When a surface Hf atom (bonded to 6 O; 1.5 Å below the adsorbate-free surface's top heavy atom) beside the adsorbed product of the step O-H* + (O)2Hf(NEtMe)2* → (O)3Hf(NEtMe)* + HNEtMe (earlier: Hf(NEtMe)4 binds at O-H and loses NEtMe as HNEtMe, then the grafted group loses NEtMe as HNEtMe to another O-H) on hydroxylated m-HfO₂(001) slab with 7.6 bridge-bonded OH per nm² of surface (coverage 0.95 per nm²) is calculated with r²SCAN ΔSCF on r²SCAN+rVV10 geometries (remark: its lab check passed, but had no case like this; its calibration, in a metal, may not carry over; the product may have lower forms; less sure for a transition metal in a compound), the core-level Hf 4f7/2 binding energy (from the vacuum level of the adsorbate-free surface, calibrated to one measured line) is 20.94 eV.

We ran transition-state theory on rev-vdW-DF2//r²SCAN+rVV10 on the reaction N-SiH2(NHtBu)* + N → N-SiH(NHtBu)* + NH (hydrogen abstraction by a radical; following N-H* + SiH2(NHtBu)2 → N-SiH2(NHtBu)* + tBuNH2; the grafted Si is bonded to one NH of the surface) on β-Si3N4(0001) with 6.0 NH2 and 6.0 NH per nm² (1.50 nm² cell) (remark: not checked against measurements) and found that its log10 of the rate of crossing the barrier in s⁻¹ (from the gas at 1 Torr, per free site, 100 °C) is 4.4, its log10 of the rate of crossing the barrier in s⁻¹ (from the gas at 1 Torr, per free site, 200 °C) is 4.6, its log10 of the rate of crossing the barrier in s⁻¹ (from the gas at 1 Torr, per free site, 300 °C) is 4.7, its log10 of the rate of crossing the barrier in s⁻¹ (from the gas at 1 Torr, per free site, 400 °C) is 4.8, its log10 of the rate constant of crossing the barrier in s⁻¹ (from the adsorbed state, 100 °C) is 9.5 and its log10 of the rate constant of crossing the barrier in s⁻¹ (from the adsorbed state, 200 °C) is 10.1.